| Compound | Symmetry | System | Functional | Remark | Mean Fermi velocity [10⁵ m/s] |
|---|---|---|---|---|---|
| TiN | P63/mmc | on the lattice of ZrN | DFT-LDA | doubtful | 2.923 |
| δ-NbN | - | - | r2SCAN meta-GGA | doubtful | 8.104 |
| IrAl3 | R-3m | -2.4% uniaxial strain along [1-100], other dimensions held | LAK | doubtful | 7.018 |
| Pd1 Se1 Te1 | No. 156 | biaxially strained by +3% in the (0001) plane, cell otherwise fixed | PBE+D2 | doubtful | 5.619 |